Compound	Case	Theory	Entropy with respect to the infinitely separated reactants (298 K, 1 bar) [J/(mol K)]	Additional inter-reactant Cu–O bond distance [Å]	Cu-O Mayer bond order (extra bond between the reactants)	Hirshfeld charge of the first reactant fragment [e]
reactant complex of the gas-phase abstraction Cu(dmap)2 + OH → Cu(CH3N(CH3)CH2C(CH3)O)(dmap) + H2O	singlet; dmap: 1-dimethylamino-2-propoxide	ωB97X-D3(BJ)	-161.1	1.79	1.05	0.28